First-principles data

formula & space group & system & method & remark & result \\
\hline
A15 elemental tantalum & - & - & WC & doubtful: the average over energy may be far from the value at the Fermi level itself, and can even change the other way & density of states within about 0.4 eV of the Fermi level 1.099 states/eV per atom \\
CaRh3Ga2 & P6/mmm & neutral V(Rh) defect, supercell size: 36 atoms & HISS & - & density of states within about 0.4 eV of the Fermi level 0.373 states/eV per atom \\
FrCrN2 & Fd-3m & neutral Cr interstitial, 32-atom cell & r²SCAN & - & density of states within about 0.4 eV of the Fermi level 0.282 states/eV per atom; spin polarisation near the Fermi level 38.06 %; net spin moment of the cell 11.94 μB \\
GeSi4C2 & Cm & As substituting for Si (site 5 of 8), 1 in 24 & GGA-PBEsol & - & density of states within about 0.4 eV of the Fermi level 0.215 states/eV per atom \\
RuPt9Pd2 & P4/mmm & - & GGA-PBEsol & - & density of states within about 0.4 eV of the Fermi level 1.430 states/eV per atom \\
ordered Hf0.5Ti0.5Al & P4/mmm & - & LDA & - & density of states within about 0.4 eV of the Fermi level 0.826 states/eV per atom \\
Ti3Hf2C2N3 & Imm2 & neutral V(N) defect (site 2 of 3), supercell size: 50 atoms & HSE12 & - & density of states within about 0.4 eV of the Fermi level 0.243 states/eV per atom \\
WAl5 & P6322 & - & r²SCAN & - & density of states within about 0.4 eV of the Fermi level 0.174 states/eV per atom \\
ordered Y3In0.75Al0.25 & P4/mmm & - & r²SCAN & - & density of states within about 0.4 eV of the Fermi level 1.177 states/eV per atom \\
TiMnFe2Ir2Al2 & P-4m2 & neutral Fe-on-Al antisite (site 2 of 2), 32-atom cell & GGA-PBEsol & - & density of states within about 0.4 eV of the Fermi level 0.545 states/eV per atom; spin polarisation near the Fermi level 66.58 %; net spin moment of the cell 17 μB; largest spin moment on one atom 2.886 μB \\
MgCdTe2 & C2/m & - & r²SCAN & doubtful: the average over energy may be far from the value at the Fermi level itself, and can even change the other way & density of states within about 0.4 eV of the Fermi level 0.242 states/eV per atom \\
Ni3AuIn2 & P-6m2 & neutral Au-on-In antisite (9-fold site), 36-atom cell & r²SCAN+rVV10 & - & density of states within about 0.4 eV of the Fermi level 0.811 states/eV per atom \\